Calculations on La6O8Se in R-3 with r²SCAN shifted to the HSE06 gap yield a n∞ of 2.10, an ε_inf of 4.41, a refractive index at 589 nm of 2.15, a static electronic birefringence of 0.024, an optical anisotropy Δn (589 nm) of 0.025 and a constringence of 29.
With r²SCAN shifted to the HSE06 gap, we obtain for Bi1 Ir1 Mg1 O6 in P-31c a n∞ of 4.34, an ε_inf of 18.8, a refractive index at 589 nm of 3.04, a static electronic birefringence of 2.046, an optical anisotropy Δn (589 nm) of 0.666 and an absorption threshold for vertical transitions at α = 1 μm⁻¹ of 0.88 eV.
Calculations on Br9 Rb3 V2 in P63/mmc with r²SCAN+U+rVV10 shifted to the HSE06 gap yield a n∞ of 1.89, an ε_inf of 3.59, a refractive index at 589 nm of 1.98, a static electronic birefringence of 0.007, an optical anisotropy Δn (589 nm) of 0.011 and an absorption threshold for vertical transitions at α = 1 μm⁻¹ of 2.47 eV.
With r²SCAN shifted to the HSE06 gap, we obtain for Cu1 Pb1 Pu1 S3 in P21/m a n∞ of 2.84, an ε_inf of 8.07, a refractive index at 589 nm of 3.36, a static electronic birefringence of 0.208, an optical anisotropy Δn (589 nm) of 0.577 and an absorption threshold for vertical transitions at α = 1 μm⁻¹ of 1.96 eV.